According to r2SCAN+rVV10, C20H18 (space group C2, No. 5) has a ⟨V_Bader⟩(C) of 10.4 Å³ and a ⟨V_Bader⟩(H) of 6.7 Å³. According to r2SCAN+rVV10, C9H16N2O6 (space group Cc, No. 9) has a shortest H–N distance of 1.02 Å, a shortest H–O distance of 1.04 Å, a shortest C–H distance of 1.09 Å and a shortest C–O distance of 1.23 Å.